r2SCAN+rVV10 run on TiO₂ (titanium dioxide) (space group P3₂21), (101̄1)-oriented surface, 3.9 Å film finished: E_vac − E_VBM = 7.78 eV; vs observed: TiO2 (phase not stated): ionisation energy 7.3 eV
PBE run on MoP₂ (molybdenum diphosphide) (space group Cmc2₁), (010)-oriented surface, 11.2 Å film finished: DOS within ~0.2 eV of EF = 0.262 states/eV per atom
PBE+D3 run on (112̄0) BiCu surface (space group P6₃/mmc), 8.7 Å film finished: work function φ = 4.18 eV
PET-MAD-S 1.6 (machine-learned potential) run on Al₃Pt₂ (space group P3̄m1), neutral Al vacancy (VAl) (11-fold site), under -0.8% of biaxial strain in the (0001) plane, 45-atom cell, Al-rich finished: formation energy E_f = 2.61 eV